Computed values

the gas-phase dissociative ionization e⁻ + AlMe2(NH2) → AlMe(NH2) + CH3⁺ + 2 e⁻ was studied in PBE0-D3(BJ)//ωB97X-D3(BJ) (remark: not checked against measurements), where its thermodynamic threshold (T = 0 K) equals 13.42 eV.